[r2SCAN] BaPd(IO3)4 (No. 1) (remark: signs depend on the cell's orientation): e11 = -0.32 C/m2, e12 = -0.44 C/m2, e13 = -0.55 C/m2, e14 = 0.07 C/m2, e15 = 0.14 C/m2, e16 = -0.01 C/m2
[r2SCAN+rVV10 and r2SCAN] Tl3NbSe4 (No. 217) (remark: signs depend on the cell's orientation): e14 = -0.47 C/m2
[r2SCAN] NaScP2S6 (No. 43) (remark: signs depend on the cell's orientation): e15 = -0.03 C/m2, e24 = 0.05 C/m2, e31 = -0.06 C/m2, e32 = 0.04 C/m2, e33 = -0.04 C/m2
[r2SCAN+U and HSE06] FeSc2TiO6 (P1) (remark: signs depend on the cell's orientation): e31 = -0.93 C/m2, e32 = -0.75 C/m2, e33 = -1.11 C/m2, e34 = 0.00 C/m2, e35 = -0.30 C/m2, e36 = 0.11 C/m2
[r2SCAN+rVV10 and r2SCAN] Ge2SeS (R3m) (remark: signs depend on the cell's orientation): e15 = 0.08 C/m2, e22 = -0.62 C/m2, e31 = -0.35 C/m2, e33 = 0.57 C/m2
[r2SCAN+rVV10 and r2SCAN] RbGeI3 (No. 19) (remark: signs depend on the cell's orientation): e14 = 0.11 C/m2, e25 = 0.00 C/m2, e36 = -0.04 C/m2
[r2SCAN] Cu2CdSiSeS3 (No. 8) (remark: signs depend on the cell's orientation): e11 = 0.00 C/m2, e12 = -0.02 C/m2, e13 = -0.02 C/m2, e15 = 0.30 C/m2, e24 = -0.27 C/m2, e26 = -0.01 C/m2
[r2SCAN] BiZn2ScO6 (No. 146) (remark: signs depend on the cell's orientation): e11 = -0.11 C/m2, e14 = -0.13 C/m2, e15 = 0.51 C/m2, e22 = -0.07 C/m2, e31 = 1.24 C/m2, e33 = 0.89 C/m2
[r2SCAN+rVV10 and r2SCAN] Ag2(NH3)4SO4 (P-421c) (remark: signs depend on the cell's orientation): e14 = 0.03 C/m2, e36 = 0.04 C/m2
[r2SCAN] Cu2MgTiSe4 (No. 121) (remark: signs depend on the cell's orientation): e14 = 0.00 C/m2, e36 = -0.18 C/m2
[r2SCAN] ZnGeP2 (P-4m2) (remark: signs depend on the cell's orientation): e15 = 0.15 C/m2, e31 = 0.00 C/m2
[r2SCAN+rVV10 and r2SCAN] MgCd2ZnSe4 (No. 82) (remark: signs depend on the cell's orientation): e14 = -0.20 C/m2, e15 = 0.01 C/m2, e31 = 0.01 C/m2, e36 = -0.19 C/m2